DFT results

At the PBEsol level, a neutral Mo vacancy in MoSi4C5 (space group P3m1) (40-atom cell) shows a near-Fermi-level density of states (DOS, window half-width ≈ 0.4 eV) of 0.177 states/eV per atom.